First-principles data

With rev-vdW-DF2, we obtain for SiH2I2* dissociation into SiH2I* and I* on the Si-terminated (112) surface of tetragonal MoSi2 with 8.1 preadsorbed Cl atoms per nm² (slab area 1.24 × 10⁻¹⁴ cm² per cell) (remark: the layer has a lower arrangement that the search missed; the surface itself rearranges; the layer rearranges into a higher form than its reference, and a lower one may exist; may include a further rebuilding of the surface; the barrier may be too low, as DFT didn't follow the whole path) a Si-I distance in the transition state (breaking bond) of 3.05 Å, a magnitude of the transition state's imaginary frequency (rigid slab) of 143 cm-1, a net Bader charge on the adsorbate in the transition state of 0.02 e and a zero-point correction to the forward barrier of -0.04 eV.
With rev-vdW-DF2, we obtain for the reaction SiHI3* → SiHI2* + I* on Si/Ti-terminated C54-TiSi2(131) (axes a < b < c) (remark: it probably has a faster way to split; further bonds break past the saddle) a Si-I distance in the transition state (breaking bond) of 2.98 Å, a magnitude of the transition state's imaginary frequency (rigid slab) of 88 cm-1, a net Bader charge on the adsorbate in the transition state of -0.99 e and a zero-point correction to the forward barrier of -0.02 eV.